First-principles data

| compound | symmetry | system | method | remark | result |
|---|---|---|---|---|---|
| Hf-doped rutile TiO2 (1 Hf replacing Ti in 8 formula units) | - | (110) film, 0% biaxial strain, space group C2/m, ideal rutile axes with a ≤ b | r2SCAN+rVV10 | this method missed its lab check; for one orientation of the dopants; r2SCAN+rVV10 missed a lab check of how strain shifts anatase's soft mode; undoped rutile TiO2 comes out much too soft | wavenumber of the soft transverse optical phonon polarised along a 52 cm⁻¹; soft-mode frequency (E ∥ b) 52 cm⁻¹; soft-mode frequency along the c axis 77 cm⁻¹; fractional soft-mode contribution to ε_ion along a 0.28; soft-mode dielectric strength normalised to the sum over all polar phonons (E ∥ b) 0.28; soft-mode share of the c-axis lattice permittivity 0.56 |
| NZr | Fm-3m, #225 | vacancy-assisted zinc migration, replacing nitrogen, paired with a vacancy on the N sublattice, rich limits from elemental solids or vacancy formation energy falling to zero, secondary compounds ignored | RPBE on r2SCAN geometries | the same calculation in r2SCAN missed its lab check; diffusion in real samples may be far faster | activation energy for diffusion including vacancy formation in the zirconium-rich limit 2.70 eV; activation energy for diffusion including vacancy formation in the nitrogen-rich limit 4.67 eV |
| Si28B24N54C8H10 model of amorphous SiBCN with 8 at.% hydrogen | - | reaction B-C + H2O → B-OH + H-C of one molecule with one B-C bond, at one 1.61 Å bond picked as typical, with the attacked B bonded to 2 N and 1 C, and the leaving C to 1 B and 3 Si at angles of 102°, 110° and 132° to the bond, at the transition state | r2SCAN+rVV10 | the glass is a bond-switching model; other bonds change too; a higher saddle may lie on the way | Bader charge on the attacked B atom 2.31 e; net Bader charge on the departing C -2.64 e; Bader charge of the oxygen from the molecule -1.46 e; AIM charge on the hydrogen atom being transferred 0.47 e |
| CCHCHCCHO_ads on rhodium (211) | - | - | rev-vdW-DF2 | - | shortest C-Rh distance (adsorbate C, surface Rh) 1.99 Å; shortest O-Rh distance (adsorbate O, surface Rh) 2.03 Å; longest C–C bond in the adsorbed species 1.46 Å; length of the longest C-H bond within the adsorbed species 1.11 Å; C–O bond length in the adsorbate 1.30 Å |
| thermal ALD of MoSi2 on Si-terminated hexagonal MoSi2(10-11) from MoF6, then SiH4, then H2 | - | doses: 10 Pa for 2 s then 100 Pa for 10 s then 100 Pa for 10 s, with 5 s purges | a mean-field microkinetic model on rev-vdW-DF2 (worse than guessing on published processes) | this model missed its lab check; some by-products' volatility is assumed; saturation is unsure, as dense layers rebuild the surface; self-limited growth; the amount may depend on the film's assumed reach | net Mo deposition per ALD cycle at 200 °C 8.7 atoms/nm²; net Si deposition per ALD cycle at 200 °C 17 atoms/nm²; net Mo deposition per ALD cycle at 300 °C 14 atoms/nm²; net Si deposition per ALD cycle at 300 °C 27 atoms/nm²; net Mo deposition per ALD cycle at 400 °C 15 atoms/nm²; net Si deposition per ALD cycle at 400 °C 30 atoms/nm² |
| beta-N4Si3 | - | rhodium at an interstitial site (Rh_i), lowest-energy structure taken separately for each charge | DD-r2SCAN | not checked against measurements | lowest of the three principal elastic dipole components, charge -1, Fermi level pinned to the VBM (positive = lattice dilation) -0.6 eV; median eigenvalue of Pij for q = -1 and EF = Ev (positive = lattice expansion) 1.9 eV; highest principal component of the elastic dipole tensor, P_max (charge state -1, Fermi level at the valence band maximum, positive for expansion of the host) 12.7 eV |
| gaseous Si(O)H2 | - | name: dihydridooxosilicon | CCSD(T)//ωB97X-D3(BJ) | the ion is at best metastable | adiabatic ionisation energy 10.59 eV |
| InGaZnO4 (amorphous, low density, 4.75 g/cm³) | - | Ga atom (bonded to 5 O at 1.83 to 2.12 Å), defect-free, melt-quenched sample 6 | r²SCAN | such values missed their lab check; a learned potential made the glass | gallium-71 quadrupolar coupling C_Q -17.6 MHz; asymmetry parameter of the nuclear quadrupole interaction 0.70 |
| Sc(N(CH3)2)3 adsorbed on Sc/Si-terminated ScSi(010) (axes c < a < b) | - | - | r2SCAN+rVV10//rev-vdW-DF2 | the same calculation in rev-vdW-DF2 missed its lab check on binding energies; the program warned about an electronic state | adsorption free energy in the harmonic approximation at 200 °C and 10 Pa -2.53 eV; adsorption free energy in the harmonic approximation at 300 °C and 10 Pa -2.21 eV; adsorption free energy in the harmonic approximation at 400 °C and 10 Pa -1.90 eV |
| a free-standing (001) film of 6 cation layers cut from tetragonal (P42/nmc) ZrO2 | - | indexed on a 3.6 × 3.6 × 5.2 Å cell, 1×2 cell, bare | one-shot HSE06 on r2SCAN+rVV10 orbitals and geometries | not checked against measurements | surface energy (mean of both faces) 1.27 J/m²; total energy relative to the bulk m-phase (P21/c) 437.7 meV per cation; E_rel of the parent crystal (reference: bulk monoclinic P21/c) 96.6 meV per cation |
| (La, F) co-doped anatase TiO2 (1 La_Ti + 1 F_O in 16 f.u.) | - | lowest-energy ordering sampled, stress-free Pm structure | PBEsol | not checked against measurements | minimum Γ-point optical phonon wavenumber (48-atom cell, without LO/TO splitting) 53 cm⁻¹; highest optic-mode wavenumber at the Brillouin-zone centre (cell of 48 atoms, LO–TO splitting omitted) 889 cm⁻¹ |
| otherwise clean Si(001)-2×1, with one P atom in the nearest like top site that isn't bonded to the site | - | reaction GeH3* → GeH2* + H* (decomposition of an adsorbed fragment; the group's H moves to a surface Si atom that is three or more bonds from its site, and its Ge atom bonds to a surface P atom that is two bonds from its site) at the two atoms of one dimer (Si-GeH3 and Si-H), 2.36 nm² cell | transition-state theory on r2SCAN+rVV10 | this method missed its lab check on barriers; a bare dimer is flat rather than buckled in some state; a spin crossing wasn't calculated; a structure isn't fully relaxed | log10 of the rate coefficient for crossing the barrier, in s⁻¹, at 400 °C 8.5; log10 of the rate coefficient for crossing the barrier, in s⁻¹, at 600 °C 9.4; log10 of the rate coefficient for crossing the barrier, in s⁻¹, at 800 °C 10.0; log10 of the rate coefficient for crossing the barrier, in s⁻¹, at 1000 °C 10.4 |
| clean anatase TiO2(101) with adsorbed C2H4 | - | adsorbed as the whole molecule, 0.86 per square nanometre | r2SCAN+rVV10 | - | shortest adsorbate–surface C–Ti distance 2.87 Å; largest adsorption-induced change in C-C bond length 0.008 Å; largest-magnitude change in C-H bond length on adsorption (signed) 0.001 Å |
| CH3CN* → CH2CN* + H* on Ni(111) | - | - | RPBE//rev-vdW-DF2 | not checked against measurements | reaction energy for separately adsorbed reactants and products 0.54 eV |
| CHNC* dissociation into CH* and CN* on Ru(10-11) | - | - | harmonic transition-state theory on RPBE//rev-vdW-DF2 | - | decadic logarithm of the forward rate coefficient in s⁻¹ at 200 °C 10.3; decadic logarithm of the forward rate coefficient in s⁻¹ at 300 °C 10.8; decadic logarithm of the forward rate coefficient in s⁻¹ at 400 °C 11.2; log10 of the reverse reaction rate per site in s⁻¹ at unit coverages and 300 °C -3.3 |
| CoSi2 | Fm-3m | (100) surface, outer planes as cut: Co/Si2/Co/Si2 at depths of 0.0/1.3/2.7/4.0 Å | optB88-vdW//rev-vdW-DF2 | not checked against measurements | surface energy (at mid-range chemical potentials) 2.73 J/m² |
| solid-state SiH4 | - | molecular crystal, space group P212121, 4 formula units per primitive cell, hypothetical packing copied from the Ge analogue | rev-vdW-DF2 | this method missed its lab check on differences between like compounds; the crystal has an imaginary mode | ΔE_ZPE (gas minus crystal) -3.4 kJ/mol |
| a-In–Ga–Zn–O with cation ratio In:Ga:Zn = 4:1:1 | - | Ga atom (neighbours O at 1.85, 1.86, 1.93 and 2.24 Å; H at 1.69 Å; nearest metal In at 3.08 Å; 1.69 Å from the defect) at an O vacancy holding one H (charge +1; as H on metal; the missing O was bonded to 2 In and 2 Ga; nearest metals Ga at 1.8 Å, Ga at 2.0 Å, In at 2.3 Å, In at 2.4 Å and Ga at 3.4 Å) | LAK on r2SCAN geometries | such values missed their lab check; a learned potential made the glass | gallium-71 quadrupolar coupling C_Q -21.8 MHz; asymmetry parameter of the nuclear quadrupole interaction 0.42 |
| clean α-Al2O3(0001) | - | C atom (bonded to 3 F and C; one of 2 alike) of intact adsorbed hexafluoroacetylacetone (enol), adsorbed at a surface density of 0.73 × 10¹⁴ per cm² | r2SCAN ΔSCF on r2SCAN+rVV10 geometries | not checked against measurements; at best metastable, as a reacted form is lower; a bond of the surface opens | initial-state part of the C 1s shift (relative to C bonded to 3 F and C in gaseous Hhfac, 1.32, 1.34, 1.35 and 1.54 Å from its heavy neighbours) 0.43 eV |
| the aqueous cleavage of the Si-O bond of Si(OH)F2-OSiH3 (a cluster model of SiO2) by OH⁻ | - | 3 further explicit waters, etchant at 1 mol/L, associative path | ωB97M-V/C-PCM//B3LYP-D4 | this method missed its lab check; the change with temperature is unreliable | log10 of the pseudo-first-order Eyring rate constant per bond in s⁻¹ at 80 °C and 1 mol/L etchant 4.4 |
| amorphous SiO2 surface with OH at an areal density of 4.1 nm⁻² | - | N atom (in C9H24HfN3; bonded to 2 C and Hf; one of 2 alike) of the adsorbed product of the step O-H* + Hf(NEtMe)4 → O-Hf(NEtMe)3* + HNEtMe, adsorbed at a surface density of 0.69 × 10¹⁴ per cm² | HSE06 ΔSCF on r2SCAN+rVV10 geometries | its lab check passed, but had no case like this; one small patch, and a learned potential made the glass; the surface is metastable, as it has a lower form; the product may have lower forms | N 1s core-electron binding energy (CEBE) from the adsorbate-free substrate's vacuum level on a scale anchored to one measured line 403.34 eV |
| gas-phase reaction Ir(iPr-amd)(C2H4)2 → Ir(iPr-amd)(C2H4) + C2H4 | - | iPr-amd: N,N'-diisopropylacetamidinato | a collision-limit estimate on ωB97M-V//PBE0-D3(BJ) | not checked against measurements | log10 of the upper limit to the high-pressure-limit rate constant (s⁻¹) at 200 °C -1.1; log10 of the upper limit to the high-pressure-limit rate constant (s⁻¹) at 300 °C 2.5; log10 of the upper limit to the high-pressure-limit rate constant (s⁻¹) at 400 °C 5.0 |
| zincblende Si0.5Ge0.5 | - | vacancy on the germanium sublattice (V_Ge), an ordered alloy, charge -1, spin 1/2, about Cs symmetry, nucleus: Si with 3 Ge at 2.42 to 2.47 Å, 3.33 Å from the atom with the most spin | r2SCAN on HSE06 geometries | a lower, rearranged state exists; the state is in doubt; the ground state is unsure; the isotropic part lacks core polarization | ²⁹Si isotropic hf coupling (Axx + Ayy + Azz)/3 -363 MHz; anisotropic HF interaction constant b for ²⁹Si (defined by A∥ = a + 2b) -17.9 MHz |
| Pt | Fm-3m, #225 | free-standing 0.93 nm diameter [111] nanowire, 31 atoms per unit cell | RPBE on rescaled PBEsol geometries | this method missed its lab check on elements' work functions | WF 5.20 eV |